Calculated properties

When tungsten substituting for aluminum in normal spinel magnesium aluminate (chemical potentials referenced to the elemental phases) is calculated with hybrid DFT (HSE06) (remark: a hybrid suits this metal reservoir poorly; not checked against measurements), the formation energy with Fermi level at valence band top (charge -1) is 12.55 eV.
When a pair made of sulfur substituting for nitrogen and silicon substituting for aluminum in aluminum nitride (AlN) (Cs geometry, charge q = +1) is calculated with DFT (r2SCAN), the mean distance from Si to 3 N neighbours (for the defect's Si) is 1.781 Å and the net spin moment is 1 μB.
When the recoil ejection of HF from the surface of initially bare amorphous HfO2, then modified (added HF: 10.0 per nm²) (kick along the outward normal to the group HF as a whole, which has 1 F-Hf bond to the surface and whose F lies 1.84 Å below the highest atom, 1.19 nm² cell at 0 K, one trajectory after a recoil of 1.57 eV) is calculated with r2SCAN molecular dynamics (remark: may be off, as the trajectory didn't conserve energy well; a learned potential made the glass), the kinetic energy of the HF along the normal (at 13.3 fs) is 1.35 eV, the kinetic energy of the HF along the normal (at 28.3 fs) is 1.07 eV, the kinetic energy of the HF along the normal (at 44.8 fs) is 0.77 eV, the kinetic energy of the HF along the normal (at 65.8 fs) is 0.47 eV, the kinetic energy of the HF along the normal (at 92.8 fs) is 0.28 eV and the kinetic energy of the HF along the normal (at 125.8 fs) is 0.19 eV.
When tungsten substituting for beryllium in wurtzite beryllium oxide (space group P6₃mc) is calculated with r2SCAN with HSE06 band edges (remark: an unsure finite-size correction), the zero phonon line (electron capture at charge +2) is 4.96 eV, the relaxation energy (electron capture at charge +2) is 1.08 eV, the mean phonon energy (electron capture at charge +2) is 108 meV, the lower bound on the Huang Rhys factor (electron capture at charge +2) is 10.0, the classical barrier to nonradiative capture (electron capture at charge +2) is 3.49 eV and the emission width at 300 K (electron capture at charge +2) is 0.82 eV.